DFT results

compound & space group & case & theory & remark & result \\
\hline
Mg3ZnS2Te2 & Cmm2, no. 35 & neutral Te monovacancy, pure-element reservoirs, 32-atom supercell & GGA-PBEsol & - & formation energy 2.95 eV \\
ordered Mg0.5Zn0.5Se & P3m1, no. 156 & neutral Se monovacancy (next to 3 Mg and 1 Zn), pure-element reservoirs, 36-atom supercell & GGA-PBEsol & doubtful: it includes the strain energy of another functional's geometry & formation energy 3.77 eV \\
Ti2VC3 & Immm, no. 71 & - & PET-MAD-S 1.6 (machine-learned potential) & - & mean atomic volume 9.8 A^3/atom \\
Cs2SnBr2I4 & Imm2, no. 44 & (110) facet, d_slab = 6.6 Å & GGA-PBEsol & - & ionization potential 5.72 eV \\
CdCl2-type CdBr2 & - & sheet, 2L & DFT-LDA & - & E_vac − E_CBM 4.28 eV \\
Ge3Si3N8 & P-6 & neutral Ge interstitial, 28-atom cell, from the pure elements & GGA-PBE & - & formation energy 5.29 eV \\
NbWMo2S8 & P3m1, no. 156 & - & rev-vdW-DF2 & doubtful & density of states N(E) averaged over approximately EF ± 0.4 eV 0.188 states/eV per atom \\
ordered Ge0.9Si0.1 & I-4m2, no. 119 & P substituting for Ge (site 2 of 5), 1/27 substitution & mBJ & - & theoretical largest Eg near the Fermi energy 0.863 eV; theoretical electronic gap between occupied and empty levels 0.000 eV \\
Ir3Rh & C2/m, no. 12 & - & GGA-PBE & - & density of states N(E) averaged over approximately EF ± 0.2 eV 0.970 states/eV per atom; mean magnitude of the group velocity on the Fermi surface 5.680 10⁵ m/s \\
Sr2ZrTiO6 & I4/m, no. 87 & neutral Sr monovacancy, 40-atom supercell & r²SCAN & - & average outward movement of the atoms coordinating the defect site 0.117 Å; largest displacement of a host atom 0.232 Å \\
Ta2V3Mn & R-3m, no. 166 & Ti substituting for Ta, with 25% titanium & GGA-PBEsol & - & lattice constant a 4.969 Å; c 11.83 Å; ⟨dNN⟩ (dopant site, 16-fold coordination) 2.914 Å; relative change in mean atomic volume -0.681 % \\
MgZnCdO3 & Cm, no. 8 & - & GGA-PBEsol & - & mean atomic volume 13.1 A^3/atom \\
AlIn2GaP3As & Cm & - & GGA-PBE & - & mean interatomic distance between indium and its 4 nearest neighbouring atoms 2.593 Å; mean interatomic distance between aluminum and its 4 nearest neighbouring atoms 2.420 Å \\
ScV2Ni2N5 & Cmmm, no. 65 & - & MACE-MPA-0 (machine-learned potential) & doubtful: the cell and its end members may not have kept one structure & mixing enthalpy with respect to P4/mmm ScV4N5 and P4/mmm ScNi4N5 -105.7 meV per atom \\
LaBi3 & Pm-3m, no. 221 & (111) facet, d_slab = 11.6 Å & r²SCAN & - & density of states N(E) averaged over approximately EF ± 0.2 eV 0.610 states/eV per atom \\
InAlN2 & P3m1 & Zn substituting for In (site 2 of 3), 11.1% Zn & GGA-PBEsol & - & lattice constant a 3.288 Å; c 16.20 Å; ⟨dNN⟩ (dopant site, 4-fold coordination) 2.006 Å; relative change in mean atomic volume -2.122 % \\